Computed values

- Rh₈Zn₅B₄ in Cmmm, r2SCAN structure, axes c < a < b: PBEsol + Boltzmann transport with a constant mean free path (remark: not checked against measurements) [ρ(B) − ρ(0)]/ρ(0) (orbital, B ⊥ J, mean of three axes, Bλ = 100 T nm) 2.9 %, [ρ(B) − ρ(0)]/ρ(0) (orbital, B ⊥ J, mean of three axes, Bλ = 1000 T nm) 68 %, orbital LMR at B × MFP = 100 T nm (mean of three axes) 1.4 %, orbital LMR at B × MFP = 1000 T nm (mean of three axes) 25 %
- an isolated pair of neutral F and Ar atoms, lowest electronic state found, relative to the separate atoms: scalar-relativistic ωB97M-V (remark: not checked against measurements) interatomic potential at 0.35 Å 1063.3 eV, interatomic potential at 0.4 Å 777.0 eV, interatomic potential at 0.45 Å 588.3 eV, interatomic potential at 0.5 Å 450.6 eV, interatomic potential at 0.6 Å 255.0 eV, interatomic potential at 0.7 Å 143.4 eV
- amorphous InGaZnO_x (In/Ga/Zn molar ratio 4/2/3), In atom (bonded to 6 O; 2.76 Å from the defect) at interstitial H (charge -1; as a hydroxyl; nearest metals Zn at 2.4 Å, Zn at 2.6 Å, Ga at 2.7 Å, In at 2.8 Å and In at 2.8 Å): DFT-r2SCAN (remark: not checked against measurements; a learned potential made the glass; metals trap two of the electrons, and in HSE06 such forms are almost never as stable as charge +1; without the cell's charged background, about 0.2 eV higher per unit of positive charge; with the core hole its sign may differ) initial-state contribution to the In 1s binding energy shift from the average over In atoms in the defect-free film -0.05 eV, In 1s binding energy shift without final-state effects, relative to the same atom in the absence of the defect -0.06 eV
- one copper atom on an unsupported 1H-WSe₂ monolayer with two neighbouring columns of selenium removed: RPBE on r2SCAN+rVV10 geometries (remark: not checked against measurements; leaving the opening costs more) activation energy for penetration of the sheet from the site where it lands 1.56 eV
- a Ga vacancy near the interface of pseudomorphic Al0.5Ga0.5N on GaN(0001), 6.0 Å into the Al0.5Ga0.5N from interface 2, the N face, (000-1), of GaN against Al0.5Ga0.5N, at a site bonded to 4 N: DFT-HSE06 (remark: one site in one model; a metastable level; a broken-symmetry spin state; this method missed its lab check) +1/0 trap level above the GaN valence band edge 0.47 eV, (+1/0) charge transition level below the CBM of GaN 2.74 eV, +1/0 trap level above the Al₀.₅Ga₀.₅N valence band edge 0.94 eV, (+1/0) charge transition level below the CBM of Al₀.₅Ga₀.₅N 3.21 eV
- otherwise H-passivated 4H-SiC (0001̄) surface, reaction H(g) + SiH3* → SiH2* + H2(g) (abstraction by a radical) at a surface C atom, a neighbouring C bears H, 0.98 nm² cell: HSE06-D3(BJ)//r2SCAN+rVV10 (remark: its k-points omit Γ, so the gap may be too wide) computed E_LUMO − E_HOMO of the thin slab before the step (surface states counted) 3.81 eV, E_HOMO − E_vac of the slab before the reaction step -4.96 eV, vacuum-aligned lowest empty level of the slab before the surface reaction -1.14 eV, computed HOMO–LUMO gap of the thin slab after reaction (including surface states, any gaseous by-product removed) 2.57 eV, E_HOMO − E_vac of the slab after the reaction step with any gaseous product removed -4.95 eV, vacuum-referenced LUMO level of the slab after the step and desorption of any gaseous product -2.38 eV
- surface decomposition of CH₂CH* to C₂H₂* + H* on the Al termination of Al₃Ta(110): RPBE//rev-vdW-DF2 (remark: not checked against measurements) reaction energy with each species adsorbed separately 0.79 eV
- a 4-atom Ti cluster on bare MgO(100), lowest flat-lying form: r2SCAN+rVV10 shortest Ti-Ti bond length in the cluster 2.47 Å, d_min to surface O 1.97 Å, Bader net charge on the supported cluster (positive = electron-deficient) 0.07 e, net spin magnetisation of the cluster by Hirshfeld partitioning 0.0 μB, E_adh (vs. isolated cluster at its as-adsorbed geometry, positive if bound) 5.40 eV
- bare Cu(111) surface, pentakis(dimethylamido)tantalum adsorbed on a full inhibitor layer of acetylacetone (enol) (bound by Hacac → C5H7O2* + ½ H2; 2.7 per nm²), 1.48 nm² cell, gas at 10 Pa: transition-state theory on rev-vdW-DF2//r2SCAN+rVV10 (remark: not checked against measurements; with estimated vibrations) log10 θ_mol,eq (fractional, non-reactive) at 250 °C -11.1
- CO/Pt(111), clean surface, coverage 0.94 per nm², intact: RPBE shortest C-Pt bond length between adsorbate and surface 2.11 Å
- wurtzite-structure AlN with 8.33% of its cation sites occupied by Lu, (0001) film at 0% biaxial strain, one quasi-random Al44Lu4N48 cell, uniform polarization reversal through the layered hexagonal structure: DFT-PBEsol (remark: the same calculation in r2SCAN+rVV10 missed its lab check; real films switch at far lower fields) intrinsic switching field from the maximum slope of the energy path, forward 32.3 MV/cm, Ec (intrinsic, max. path slope, backward) 32.3 MV/cm
- bare Ru(0001), reaction Ru(EtCp)2 → C14H17Ru* + H* (by C-H scission; Ru(EtCp)2 = bis(ethylcyclopentadienyl)ruthenium) at a full inhibitor layer of benzotriazole (bound by benzotriazole → C6H5N3*; 1.9 per nm²), less one molecule per cell,, 1.57 nm² cell, gas at 10 Pa: transition-state theory on rev-vdW-DF2//r2SCAN+rVV10 (remark: not checked against measurements; with estimated vibrations) Arrhenius activation energy at 250 °C, relative to the adsorbed state 0.09 eV, log10 of the forward rate constant from the adsorbed state (s⁻¹) at 250 °C 12.2, decadic logarithm of the reverse reaction rate constant, k in s⁻¹, at 250 °C 6.9, log10 of the reactive sticking coefficient at 250 °C 0.0
- the transition state of the gas-phase ligand exchange TiCl4 + SiH(CH3)3 → TiHCl3 + SiCl(CH3)3, singlet path: ωB97X-D3(BJ) distance between the Ti and Cl atoms of the bond being broken 2.34 Å, Mayer bond order of the scissile titanium–chlorine bond 0.74, distance between the Si and H atoms of the bond being broken 1.70 Å, Mayer bond order of the scissile silicon–hydrogen bond 0.35, incipient Ti–H bond distance 1.74 Å, Mayer's bond order for the nascent titanium-hydrogen bond 0.56
- amorphous-phase InGaZnO₄, Ga atom (neighbours O at 1.83, 1.83, 1.86 and 1.89 Å; nearest metal Zn at 2.92 Å; 4.07 Å from the defect) at interstitial H (charge 0; as H on metal; nearest metals Zn at 1.8 Å, Zn at 2.7 Å, Ga at 3.0 Å, Ga at 3.3 Å and Ga at 3.3 Å): LAK on r2SCAN geometries (remark: a learned potential made the glass; the isotropic part lacks core polarization; this form is never the stable one in HSE06) isotropic ⁶⁹Ga hyperfine interaction A_iso 2.0 MHz, smallest-magnitude ⁶⁹Ga A-tensor principal value -1.4 MHz, principal ⁶⁹Ga HFCC (middle in magnitude) -2.4 MHz, ⁶⁹Ga hyperfine tensor eigenvalue of greatest magnitude 9.7 MHz
- diamond cubic Si in Fd-3m, N on Si's site next to interstitial O, charge +1, Cs symmetry, local vibrational mode: the 2nd highest of 3: DFT-r2SCAN squared amplitude of the normalized mass-weighted eigenvector on a Si atom 1.61 Å from the defect O 0.39, squared amplitude of the normalized mass-weighted eigenvector on a Si atom 1.65 Å from the defect O 0.33, kinetic energy distribution (KED) fraction for the N atom in the defect 0.15, kinetic energy distribution (KED) fraction for the O atom in the defect 0.10
- aqueous-phase reaction between HCl and Nb(O)(OH)₂(NHNb(O)(OH)₂) producing Nb(O)(OH)₂(NH₂) and Nb(O)Cl(OH)₂, undissociated molecules at 1 mol/L in pure water, no explicit solvent: PBE0-D3(BJ)/SMD//B3LYP-D4 (remark: checked against only a few measurements) ΔG at 25 °C -86.2 kJ mol⁻¹
- P at the Σ9 (221)[1-10] symmetric tilt grain boundary in bcc Mo, substituting for Mo, 1.12 solute atoms per nm²: PBEsol + Landauer transport (remark: the same calculation in r2SCAN missed its lab check on pure metals' clean boundaries; may not be converged) ΔRA relative to the clean boundary -0.031 fΩ m², resistance-area product 0.814 fΩ m², R̄ 50.2 %, G/A (Landauer) 0.6165 ×10¹⁵ S/m²
- amorphous InGaZnO_x (In/Ga/Zn molar ratio 3/1/1), Ga atom (bonded to 5 O; 3.71 Å from the defect) at an O vacancy (charge +2; the missing O was bonded to 3 In; nearest metals In at 2.2 Å, In at 2.2 Å, In at 2.7 Å, In at 3.4 Å and In at 3.6 Å): LAK on r2SCAN geometries (remark: such values missed their lab check; a learned potential made the glass; includes a lasting rearrangement of the glass) NQCC C_Q for Ga-71 -17.8 MHz
- one W atom on free-standing monolayer h-BN with a four-atom hole (one N and its three neighbours): rev-vdW-DF2 on r2SCAN+rVV10 geometries (remark: the same calculation in r2SCAN+rVV10 missed its lab check) depth of the deepest binding site below the free-atom energy (positive if bound) 11.46 eV, energy at the penetration transition state, referenced to the free atom -11.53 eV, relative energy of the deepest site (zero: adatom on pristine sheet) -11.11 eV, energy relative to an adatom on the pristine sheet at the transition state for passing through -11.18 eV
- B in place of Al at the 180° domain wall on (10-10) in wurtzite AlN, the zigzag inversion boundary IDB*, charge 0, one defect per 185 Å² of wall, wall moving held flat: r2SCAN on r2SCAN+rVV10 geometries (remark: not checked against measurements) energy barrier for the DW to step through the point defect, easy direction of motion 5.649 eV, ΔE‡ of the domain-wall step through the defect, harder direction 5.730 eV, overall activation energy for the domain wall to cross the defect, easier direction 6.188 eV, overall migration barrier of the domain wall past the defect in the harder direction 6.188 eV, domain-wall propagation barrier in the absence of the defect, at equal wall area 6.017 eV
- HfMoP in P6̄2m, r2SCAN structure: r2SCAN+SOC ballistic conductance per unit area across the (0001) plane 0.364 ×10¹⁵ S/m², ballistic conductance per unit area across the (101̄0) plane 0.198 ×10¹⁵ S/m², ballistic conductance per unit area across the (112̄0) plane 0.199 ×10¹⁵ S/m², ballistic conductance per unit area across the (101̄1) plane 0.332 ×10¹⁵ S/m²
- reaction Rh(cod)* + O* → Rh(cyclo[CH2CH2CHCHCH2CHCHCH])* + OH* on Rh(211), cod: 1,5-cyclooctadiene: harmonic transition-state theory on rev-vdW-DF2 (remark: this method missed its lab check on barriers) log10 of the forward rate constant in s⁻¹ at 200 °C, per site at unit coverages 2.6, log10 of the forward rate constant in s⁻¹ at 300 °C, per site at unit coverages 4.3, log10 of the forward rate constant in s⁻¹ at 400 °C, per site at unit coverages 5.6, common logarithm of the rate constant of the back reaction in s⁻¹ per site, at 300 °C and unit coverages 1.6
- bixbyite In₂O₃ in Ia3̄, H in an interstitial position adjacent to an O-site vacancy (Hᵢ–V_O), in its lowest form at each charge: DFT-HSE06 (remark: the pair may not be bound; not checked against measurements) P_min (q = +3, EF at VBM), lowest principal value of the elastic dipole tensor Pij (P > 0 for expansion) 7.2 eV, middle eigenvalue of the elastic dipole tensor, charge state +3, EF at the valence band maximum (positive for lattice expansion) 10.6 eV, largest principal value of the elastic dipole tensor in charge state +3 with the Fermi level at the VBM (positive for lattice expansion) 12.3 eV
- hydroxylated α-cristobalite SiO₂(101) (4.9 single silanols/nm²), reaction O-H* + RuO4 → O-RuO3(OH)*, 1.63 nm² cell: rev-vdW-DF2//r2SCAN+rVV10 (remark: r2SCAN+rVV10 missed its lab check on barriers) activation energy Ea referenced to the adsorbed state 1.22 eV, ETS − E(separated reactants) 0.89 eV
- gas-phase dissociative attachment (e + BO(OH) → OH + BO⁻): B2GP-PLYP-D3(BJ)//ωB97X-D3(BJ) (remark: not checked against measurements) 0 K thermochemical limit for the reaction 3.64 eV
- F₂* on m-HfO₂(001) fluorinated with 7.6 bridging F per nm², coverage 0.95 per nm², intact: r2SCAN+rVV10 (remark: not checked against measurements; one of several forms of this termination; the surface is metastable, as it has a lower form; at best metastable, as a reacted form is lower in r2SCAN+rVV10) E_ads (negative for stable adsorption) -0.32 eV
- RuSi in Pm3̄m, free-standing (110) slab, 0.62 nm thick,, 3 atomic layers, 300 K, current along [1-10]: RPBE on rescaled r2SCAN geometries (remark: not checked against measurements) Sharvin conductance per unit width with EF shifted by -0.2 eV 7.14 G₀/nm, Sharvin conductance per unit width with EF shifted by -0.1 eV 6.97 G₀/nm, Sharvin conductance per unit width with EF shifted by +0.1 eV 6.15 G₀/nm, Sharvin conductance per unit width with EF shifted by +0.2 eV 5.45 G₀/nm
- Nb2Te3 in C2/m, r2SCAN structure, axes b < c < a: DFT-r2SCAN (remark: without dispersion, so weakly bound layers or chains may lie too far apart) ρλ product (constant mean free path, from the direction-averaged conductivity) 50.3 ×10⁻¹⁶ Ω m²
- a shorted capacitor of tetragonal (P4mm) PbZr0.5Ti0.5O3 (001) between MoO2-ended SrMoO3(001) electrodes, 17 cation planes thick, ending in PbO, ordered alloy, cubic perovskite SrMoO3 strained to fit the film, abrupt single-domain model: PBEsol on r2SCAN+rVV10 geometries (remark: the same calculation in HSE06 missed its lab check; sensitive to spin; carriers spilled into the film in r2SCAN+rVV10, so barriers and fields reflect a pinned band edge, not the interface) electron injection barrier at the electrode from which the polarization points away 0.63 eV, electron Schottky barrier height with polarization pointing toward the interface -0.39 eV, p-type Schottky barrier with polarisation pointing away from the interface 1.77 eV, hole injection barrier at the electrode to which the polarization points 2.80 eV
- C54 TiSi₂ in Fddd, Au replacing Ti (Au_Ti): RPBE (remark: not checked against measurements) relaxation volume ΔV_rel 4.3 Å³, dE_f/dε for biaxial strain in the (001) plane, tension positive -63 meV/%, slope of defect formation energy vs. axial tensile strain, uniaxial stress in the [100] direction 1 meV/%
- the gas-phase reaction SbH2(NH2) → SbH + NH3: ωB97M(2)//PBE0-D3(BJ) (remark: not checked against measurements; the products need a change of spin) HTS − H_reactants at 298 K, single step 192.2 kJ mol⁻¹
- PbTe in Fm-3m, cleavage on the (110) plane, cut between atomic planes 2.31 Å apart, with Pb and Te outermost on both sides: HSE06 on r2SCAN geometries (remark: not checked against measurements) relaxed cleavage energy (sum over both faces, 1×1 cell) 0.661 J m⁻²